PSG with a cation fraction P/(P + Si) of 1/9 (model Si₃₂P₄O₇₄), reaction P-O + HF → P-F + H-O of one molecule with one P-O bond, at the saddle point for cleavage of one representative 1.55 Å bond between the attacked P, bound to 4 O, and the leaving O, bridging 1 P and 1 Si at 147° / r²SCAN+rVV10 (remark: the glass is a bond-switching model; other bonds change too; the highest of 3 saddles; the H passes by way of another atom; a higher saddle may lie on the way) / imaginary frequency ωi of the unstable mode in an otherwise rigid glass 611 cm-1 / P···O separation of the attacked centre and the leaving atom 2.22 Å / distance between the attacked P and the F of the molecule 1.58 Å / d(F_molecule–H_transferred) 3.21 Å / interatomic distance between the departing O and the migrating H 1.38 Å
am-InGaZnO₄, O atom (bonded to 2 In, 1 Ga and 1 Zn; 3.01 Å from the defect) at an O vacancy (charge 0; the missing O was bonded to 3 In; nearest metals In at 1.7 Å, In at 1.8 Å, In at 2.1 Å, Zn at 3.1 Å and In at 3.2 Å) / HSE06 on r²SCAN geometries (remark: such values missed their lab check; a learned potential made the glass) / ¹⁷O QCC (C_Q) 2.76 MHz
the reaction Al(CH3CH(CH2)CH3)3Cl* → Al(CH3CH(CH2)CH3)2Cl* + CH3CH(CH2)CH3* on Al-terminated Al3Ta(110) / rev-vdW-DF2 (remark: this method missed its lab check; an earlier saddle may be higher; only an estimate, as no saddle converged; further bonds break past the saddle) / ETS − EIS, with the adsorbed reactant as initial state 0.45 eV
bare Ru(0001), dicarbonyl(cyclopentadienyl)cobalt adsorbed on a full inhibitor layer of acetylacetone (enol) (bound by Hacac → C5H7O2* + ½ H2; 2.5 per nm²), less one molecule per cell,, 1.57 nm² cell, gas at 10 Pa / transition-state theory on rev-vdW-DF2//r²SCAN+rVV10 (remark: not checked against measurements; with estimated vibrations) / log10 of the equilibrium site occupancy (fraction of sites) by the intact molecule at 250 °C, neglecting reactions -7.4
clean Co(0001) surface, Cl atom (bonded to 3 Co of the surface) of reacted SiHCl3 (split into Cl2Si (on Co), H (on Co) and Cl (on Co)), adsorbate coverage of 1.19 per nm² / r²SCAN ΔSCF on r²SCAN+rVV10 geometries (remark: its lab check passed, but had no case like this; other products may be lower) / Cl 2p3/2 core-level binding energy (CLBE, Fermi-level reference, aligned to one measured peak) 198.61 eV
gaseous nitrosyl fluoride (FNO), F atom (bonded to N), isolated molecule / r²SCAN+rVV10 / d_F-N 1.54 Å
amorphous In-Ga-Zn oxide (In:Ga:Zn = 1:1:2), Ga atom (bonded to 4 O; 3.74 Å from the defect) at interstitial H (charge +1; as a hydroxyl; nearest metals Zn at 2.4 Å, Zn at 2.6 Å, Zn at 2.9 Å, In at 2.9 Å and In at 3.4 Å) / LAK on r²SCAN geometries (remark: such values missed their lab check; a learned potential made the glass) / nuclear quadrupole coupling constant C_Q of ⁷¹Ga -12.1 MHz
zinc blende Al0.75Sc0.25N with Gd on 16.7% of the cation sites, stress-free, one quasi-random Al28Sc12Gd8N48 cell / r²SCAN+rVV10 / average QTAIM atomic charge of Al 2.48 e / average QTAIM atomic charge of Sc 1.85 e / average QTAIM atomic charge of Gd 1.83 e / average QTAIM atomic charge of N -2.21 e
hydrolytic cleavage of the silicon–carbon bond in Si(OH)₃-CH(SiH₃)₂ (a molecular model for SiC or SiCO) by liquid water, associative mechanism, in pure water, 3 extra water molecules treated explicitly / ωB97M-V/C-PCM//B3LYP-D4 (remark: this method missed its lab check; the change with temperature is unreliable) / log10 k (Eyring, per bond, k in s⁻¹, 80 °C, pure water) -13.1 / log10 k (Eyring, per bond, k in s⁻¹, 160 °C, pure water) -9.9
wet-etch step in which aqueous HF₂⁻ breaks the Si-Ge bond of Si(OSiH₃)₃-GeH₃ (cluster model for SiGe with native oxide on top), plus 3 explicit H2O, etchant conc. 1 M, proceeding associatively / ωB97M-V/SMD//B3LYP-D4 (remark: this method missed its lab check; B3LYP-D4 and ωB97M-V disagree, so the saddle may be misplaced; ωB97M-V's barriers for Ge and SiGe are far above those from measured etch rates) / contribution of the gas-phase electronic energy to Δ‡G at T = 25 °C -103.6 kJ/mol / continuum solvation contribution to ΔG‡ at 25 °C 86.1 kJ/mol / zero-point correction to the Gibbs free energy barrier at 25 °C 12.4 kJ/mol / finite-temperature enthalpy correction to the Gibbs free energy barrier (without ZPVE) at 25 °C -3.6 kJ/mol / activation entropy term −TΔS‡ at 25 °C 68.1 kJ/mol
surface-hydroxylated m-ZrO₂(1̄11) (4.5 OH_br/nm²), surface Zr atom (bonded to 6 O; 1.3 Å below the adsorbate-free surface's top heavy atom) beside reacted Cl2 (split into Cl (on Zr) and ClHO (with OH from the slab, on Zr)), adsorbate coverage of 0.75 per nm² / r²SCAN+rVV10 (remark: other products may be lower) / Zr-O bond length (min) 1.98 Å / distance from Zr to its farthest bonded O neighbor 2.20 Å
a-InGaZnO (In:Ga:Zn = 2:1:2), Zn atom (bonded to 4 O; 2.72 Å from the defect) at interstitial H (charge -1; as a hydroxyl; nearest metals Zn at 2.4 Å, In at 2.5 Å, Zn at 2.7 Å, Zn at 2.7 Å and In at 2.9 Å) / LAK on r²SCAN geometries (remark: such values missed their lab check; a learned potential made the glass; metals trap two of the electrons, and in HSE06 such forms are almost never as stable as charge +1; includes a lasting rearrangement of the glass) / nuclear quadrupole coupling constant C_Q of ⁶⁷Zn 13.7 MHz
clean W(110) surface, inhibitor layer of dichlorodimethylsilane (bound by SiMe2Cl2 → SiC2H6* + 2 Cl*), 1.48 nm² supercell / rev-vdW-DF2//r²SCAN+rVV10 (remark: r2SCAN+rVV10 missed its lab check on layers' densities and losses; its electronic state is in doubt) / differential reaction energy per molecule between coverages of 0 and 0.7 nm⁻² -3.16 eV / differential reaction energy per molecule between coverages of 0.7 and 1.3 nm⁻² -3.26 eV / differential reaction energy per molecule between coverages of 1.3 and 2 nm⁻² -2.86 eV / differential reaction energy per molecule between coverages of 2 and 2.7 nm⁻² -0.52 eV
clean InP(110) surface, 1.47 nm² surface cell / r²SCAN+rVV10 / valence band edge of the top half of the slab, referenced to the vacuum level -5.41 eV / lowest empty level of the top half of the slab, measured from vacuum -4.01 eV
amorphous indium zinc oxide with an atomic In:Zn ratio of 5:1, O atom (of a hydroxyl; neighbours Zn at 2.06 Å (which has 4 O), In at 2.23 Å (6 O), In at 2.28 Å (5 O); H at 0.982 Å; 0.98 Å from the defect) at interstitial H (charge +1; as a hydroxyl; nearest metals In at 2.4 Å, Zn at 2.5 Å, In at 2.6 Å, Zn at 2.9 Å and In at 3.2 Å) / HSE06 on r²SCAN geometries (remark: such values missed their lab check; a learned potential made the glass) / ¹⁷O QCC (C_Q) -4.88 MHz / ηQ 0.87
Sn single atom + V_Se(top) + V_Se(bottom), same column, in free-standing 1H-MoSe₂ monolayer, as adsorbed / r²SCAN+rVV10 / q_Bader(Sn) 0.44 e / Hirshfeld moment on Sn 0.00 μ_B / total spin moment of the cell 0 μ_B / d_min(Sn–Mo) 2.93 Å